trigonal Al₂InN₂As in P3m1, No. 156; PET-OMAD-S (machine-learned potential); Voigt–Reuss–Hill shear modulus: 42.19 GPa; Hill-averaged Young's modulus: 112.4 GPa; elastic constant C11: 158.8 GPa; elastic constant C12: 86.14 GPa; elastic constant C13: 71.33 GPa; elastic constant C33: 236.3 GPa
Sr2Ni6Sn in C2/m, -1% uniaxial strain along [100]; HSE06; D(E) averaged from about 0.2 eV below to about 0.2 eV above EF: 0.293 states/eV per atom; energy relative to the unstrained structure: 0.186 meV atom⁻¹; axial stress under uniaxial loading (tensile positive): -0.535 GPa
orthorhombic K₂SiAs₂ in Ibam, No. 72; PBEsol; hole effective mass (harmonic mean over directions): 0.823 m₀; Voigt–Reuss–Hill shear modulus: 11.14 GPa; Hill-averaged Young's modulus: 28.77 GPa; ν (Hill average): 0.291; polycrystalline longitudinal sound velocity: 3.599 km/s
triclinic C₁₆H₃₀Si₂ in P1̄, No. 2; r2SCAN+D4; calculated energy band gap: 3.97 eV
NaGaS2 in I-42d; r²SCAN; volume: 22.7 A^3/atom
cubic Ti₃Ge in Pm3̄n, No. 223; PET-OMat-S (machine-learned potential); volume: 16.1 A^3/atom
rhombohedral RuFeK₂O₆ in R3m, No. 160; PBEsol; volume: 13.4 A^3/atom
orthorhombic AgRh₅ in Cmmm, No. 65; AM05; D(E) averaged from about 0.2 eV below to about 0.2 eV above EF: 1.761 states/eV per atom